Computed values

* Co3Zr7 in P63mc, no. 186: r²SCAN reflectance at 450 nm 57 %, reflectance at 550 nm 59 %, reflectance at 633 nm 60 %, reflectance at 650 nm 60 %
* AlCu2LaSi in P4/nmm, no. 129: r²SCAN reflectance at 450 nm 46 %, reflectance at 550 nm 48 %, reflectance at 633 nm 47 %, reflectance at 650 nm 47 %
* LaYRhPd in F-43m: r²SCAN reflectance at 450 nm 45 %, reflectance at 550 nm 51 %, reflectance at 633 nm 52 %, reflectance at 650 nm 51 %
* NiZrAs in P63/mmc, no. 194: r²SCAN reflectance at 450 nm 47 %, reflectance at 550 nm 44 %, reflectance at 633 nm 46 %, reflectance at 650 nm 46 %
* VCoRuAl in F-43m: r²SCAN reflectance at 450 nm 62 %, reflectance at 550 nm 62 %, reflectance at 633 nm 55 %, reflectance at 650 nm 54 %
* SnZn3Sr2Ge4 in P-4m2, no. 115: r²SCAN reflectance at 450 nm 58 %, reflectance at 550 nm 56 %, reflectance at 633 nm 57 %, reflectance at 650 nm 57 %
* AuPt4Nb5 in P4/mmm, no. 123: r²SCAN reflectance at 450 nm 55 %, reflectance at 550 nm 61 %, reflectance at 633 nm 64 %, reflectance at 650 nm 64 %
* Y3WB7 in Cmcm: r²SCAN reflectance at 450 nm 41 %, reflectance at 550 nm 42 %, reflectance at 633 nm 41 %, reflectance at 650 nm 41 %
* Ga3Au8 in Cmmm, no. 65: r²SCAN reflectance at 450 nm 68 %, reflectance at 550 nm 81 %, reflectance at 633 nm 83 %, reflectance at 650 nm 84 %
* Sc2MgNb in P4/mmm: r²SCAN reflectance at 450 nm 55 %, reflectance at 550 nm 56 %, reflectance at 633 nm 62 %, reflectance at 650 nm 61 %
* AuRuY2 in Fm-3m, no. 225: r²SCAN reflectance at 450 nm 44 %, reflectance at 550 nm 49 %, reflectance at 633 nm 51 %, reflectance at 650 nm 53 %
* Sr2Cu6Al3 in R-3c: r²SCAN reflectance at 450 nm 49 %, reflectance at 550 nm 63 %, reflectance at 633 nm 64 %, reflectance at 650 nm 64 %